First-principles data

[r2SCAN meta-GGA] CaSe2 (C2/c): mean distance from the Se site to its first shell of neighbours = 2.445 Å
[r2SCAN meta-GGA] ScNbSe4 (C2/m): mean distance from the Se site to its first shell of neighbours = 2.626 Å
[r2SCAN meta-GGA] AgAl2Se3I (Cm): mean distance from the Se site to its first shell of neighbours = 2.488 Å
[r2SCAN meta-GGA] HfSi2GeSe8 (Cmm2) (remark: doubtful: the result may have an error that comes from the set-up or the analysis): mean distance from the Se site to its first shell of neighbours = 2.599 Å